Computed values

At the r2SCAN+U level, monoclinic CaCr3O14P4 (space group #14) shows a formation energy per atom of -2.50 eV per atom.
According to rev-vdW-DF2, orthorhombic IrSr3 (space group #63) has a formation energy per atom of -0.20 eV per atom.
According to r²SCAN, orthorhombic AlHoPt (space group #62) has a formation energy per atom of -1.27 eV per atom.
According to r²SCAN, orthorhombic CaYZn10 (space group #47) has a formation energy per atom of -0.31 eV per atom.
At the r²SCAN level, tetragonal FMgMnP (space group #129) shows a formation energy per atom of -1.69 eV per atom.
According to r²SCAN, tetragonal CrO6PdTi (space group #102) has a formation energy per atom of -1.97 eV per atom.
At the r²SCAN level, Pb3Ti2O7 (space group Cmc21) shows a formation energy per atom of -2.28 eV per atom.
According to r²SCAN, orthorhombic O2Rb2Sn (space group #19) has a formation energy per atom of -1.52 eV per atom.
At the r²SCAN level, tetragonal B2MnNb2 (space group #127) shows a formation energy per atom of -0.64 eV per atom.
At the r²SCAN level, corundum-type O3V2 shows a formation energy per atom of -2.65 eV per atom. In experiments on it, the formation enthalpy is -1218.8 kJ/mol (hexagonal, 298 K).
According to r2SCAN+rVV10, tetragonal Mg2Sc3Zr (space group #123) has a formation energy per atom of -0.02 eV per atom.
At the HSE level, tetragonal spinel Mn2O4Zn shows a formation energy per atom of -1.85 eV per atom. Experimentally, Mn2O4Zn (I41/amd) has a formation enthalpy of -1337 kJ/mol, or -1.9796 eV/atom (hetaerolite, 298.15 K).
At the r2SCAN+rVV10 level, monoclinic BiGaSe3 (space group #11) shows a formation energy per atom of -0.52 eV per atom.
At the r²SCAN level, tetragonal Fe4Si7Zr4 (space group #139) shows a formation energy per atom of -0.67 eV per atom.
According to r²SCAN, monoclinic Sc3Se2Si (space group #12) has a formation energy per atom of -1.54 eV per atom.
According to r²SCAN, IrMoO6 (space group P21/c) has a formation energy per atom of -1.27 eV per atom.
According to r²SCAN, MgAu2Ga2 (space group P63/mmc) has a formation energy per atom of -0.36 eV per atom.
At the r²SCAN level, tetragonal Ba3In2O6 (space group #139) shows a formation energy per atom of -2.42 eV per atom.
According to r2SCAN+rVV10, orthorhombic CuSrTe3Y (space group #63) has a formation energy per atom of -1.42 eV per atom.
At the r²SCAN level, orthorhombic Fe6MnSn (space group #65) shows a formation energy per atom of 0.12 eV per atom.
At the r²SCAN level, tetragonal Mn4Sn7Tm4 (space group #139) shows a formation energy per atom of -0.49 eV per atom.
According to r2SCANh, GaInO3 II has a formation energy per atom of -1.99 eV per atom.
At the HSE level, TlCuZrTe3 (space group Cmcm) shows a formation energy per atom of -0.72 eV per atom.
At the r2SCAN+rVV10 level, hexagonal BrCdHS (space group #186) shows a formation energy per atom of -0.64 eV per atom.